Crystal	Space group	Case	Theory	Surface formation energy [J m-2]
cesium orthovanadate (Cs3VO4)	Pnma, #62	(001) face	r2SCAN	0.2
Li2MoSiN4(213) surface	I-4, #82	-	r2SCAN	1.6
hexagonal niobium disilicide(0001) surface	-	-	r2SCAN	2.4
ordered CsBr0.5Cl2.5(101) surface	P21/m, #11	-	r2SCAN+rVV10	0.2
Na4AgAu(210) surface	P4/mcc, #124	-	r2SCAN	0.4
Zr4BeB7(10-13) surface	P-6m2, #187	-	r2SCAN	3.1
metaboric acid (HBO2)	Cc, #9	(010) face	r2SCAN	0.2
BaSeO3	Cc	(001) surface	r2SCAN	0.4
chalcopyrite silver aluminium selenide(211) surface	I-42d, #122	-	r2SCAN	0.5
Sr2C3	I-43d	(211) surface	r2SCAN	0.6
Nb2SnB	P63/mmc	(10-10) surface	PBEsol	2.0
LaGa2AlN4	P3121	(11-22) surface	r2SCAN	1.7